Simulation summary

crystal; symmetry; system; theory; remark; result
BaCaZnP₂; Cmc2₁; -; optB86b-vdW+U; -; orientationally averaged effective hole mass (harmonic average) 0.355 m_0
BaPtZn(112̄0); P6₃/mmc; film thickness 6.6 Å; HSE06; -; electronic DOS in a window of about ±0.2 eV centered on the Fermi energy 0.392 states/eV per atom
IrAsTe; P213; (001) surface, 6.2 Å film; HISS; -; E_vac − E_CBM 4.31 eV
CuMnTe2; P-4m2; neutral Cu interstitial, 32-atom cell; r²SCAN; -; "electronic DOS in a window of about ±0.4 eV centered on the Fermi energy 0.402 states/eV per atom; degree of spin polarisation around EF 69.49 %; total spin moment per cell 33 Bohr magnetons; maximum local spin moment 4.313 Bohr magnetons"
4H-ZnS; -; substitutional nickel impurity at the zinc site (site 2 of 2), 1-in-16 replacement; PBEsol+SOC; -; "total spin moment per cell 2.002 Bohr magnetons; maximum local spin moment 1.204 Bohr magnetons; largest single-atom μ_orb (magnitude) 0.266 Bohr magnetons"
AmCl3; P63/m; (0001) surface, 4.1 Å film; HSE03; doubtful; E_vac − E_CBM 5.46 eV
alpha-YSF; P4/nmm; -; PBE0; -; "computed largest Eg near the Fermi energy 2.949 eV; computed HOMO-LUMO gap 2.949 eV"
ZrTiPd2Cu2Al2; P-4m2; W substituting for Ti, 1 in 4; HSE06; -; electronic DOS in a window of about ±0.4 eV centered on the Fermi energy 0.223 states/eV per atom
Cr₃Rh₄(100); C2/m; film thickness 8.2 Å; r²SCAN; doubtful: the cells may be in different spin or electronic states, so their differences needn't come from the stated change; γ_surf 1.82 J m⁻²
TaNb₂C₃; P4/nmm; -; HSE06; -; computed band gap 0.00 eV
BaMgAg₂In(100); I4̄m2; film thickness 6.8 Å; HSE06; doubtful; E_vac − EF 3.17 eV
K₇RbPd₄S₄Se₄; P1; -; r²SCAN; doubtful; orientationally averaged effective hole mass (harmonic average) 2.065 m_0